First-principles data

compound & symmetry & method & result \\
\hline
Al4La2Ba6O15 & P2/c & DFT (r2SCAN) & nearest neighbours (Al–O) 1.74 Å; nearest neighbours (La–O) 2.35 Å; nearest neighbours (Ba–O) 2.50 Å \\
Ta3Zr3N & Fd-3m & DFT (r2SCAN) & field gradient Vzz (Zr) 5.48 ×10²¹ V/m²; field gradient's asymmetry (Zr) 0.99; quadrupole coupling size (Zr) 23.3 MHz; highest NQR line (Zr) 6.18 MHz; field gradient Vzz (N) 0.63 ×10²¹ V/m²; field gradient's asymmetry (N) 0.00 \\
NbTaC2 & R-3m & DFT (r2SCAN) & plasma frequency 7.11 eV; rms Fermi velocity 8.14 ×10⁵ m/s; resistivity times mean free path 8.22 ×10⁻¹⁶ Ω m²; lowest plasma frequency 6.63 eV; highest plasma frequency 7.34 eV; resistivity times mean free path along best axis 7.87 ×10⁻¹⁶ Ω m² \\
Ba3B2S6 & C2/c & r2SCAN+rVV10 & mean Bader basin volume (Ba) 26.5 Å³; mean Bader basin volume (B) 4.7 Å³; mean Bader basin volume (S) 33.2 Å³ \\